Simulation summary

formula & theory & remark & result \\
\hline
Co diffusion along the [1$\bar{2}$10] symmetric tilt boundary with a (20$\bar{2}$1) boundary plane in hcp Ru & PBEsol & the same calculation in r2SCAN missed its lab check & energy of the substitutional Co above the most stable state of Co there 0.00 eV; energy of the pair of substitutional Co and a vacancy on Ru sites above the most stable state of Co there 1.98 eV \\
Co diffusion along the Σ13 (510)[001] symmetric tilt grain boundary in fcc Cu & RPBE & the same calculation in r2SCAN missed its lab check & energy of the substitutional Co above the most stable state of Co there 0.00 eV; energy of the pair of substitutional Co and a vacancy on Cu sites above the most stable state of Co there 0.15 eV; energy of the Co interstitial or interstitialcy above the most stable state of Co there 0.12 eV \\
bulk diffusion of Co in fcc Ir & RPBE & the same calculation in r2SCAN missed its lab check & energy of the substitutional Co above the most stable state of Co there 0.00 eV; energy of the pair of substitutional Co and a vacancy on Ir sites above the most stable state of Co there 1.58 eV \\